Simulation summary

Crystal	System	Method	Remark	Initial-state Ga 1s core-level binding energy shift relative to the Ga average in the defect-free film [eV]	Defect-induced initial-state shift in the Ga 1s binding energy of the same atom [eV]
amorphous InGaZnO₄ with a low mass density of 5.24 g cm⁻³	Ga atom (bonded to 4 O; 3.88 Å from the defect) at an O vacancy (charge 0; the missing O was bonded to 2 Ga and 1 Zn; nearest metals Ga at 1.7 Å, Ga at 1.8 Å, Zn at 1.9 Å, Zn at 2.9 Å and Zn at 3.6 Å)	r2SCAN	not checked against measurements; a learned potential made the glass; with the core hole its sign may differ	0.62	0.69